formula & case & theory & remark & In 3d core-level shift (CLS) from the mean In binding energy in the pristine film [eV] \\
\hline
low-density amorphous structure of InGaZnO$_{4}$ at 5.24 grams per cubic centimetre & In atom (with a share of the trapped electrons; neighbours O at 2.12, 2.12, 2.16 and 2.50 Å; nearest metal Zn at 2.69 Å; 1.7 Å from the defect) at an O vacancy holding one H (charge -1; as H on metal; the missing O was bonded to 2 In and 2 Zn; nearest metals In at 1.7 Å, Zn at 1.8 Å, In at 2.1 Å, Zn at 2.3 Å and Ga at 3.4 Å) & r2SCAN ΔSCF & not checked against measurements; a learned potential made the glass; it may ionize in a larger cell; metals trap two of the electrons, and in HSE06 such forms are almost never as stable as charge +1; without the cell's charged background, about 0.2 eV higher per unit of positive charge & -0.75 \\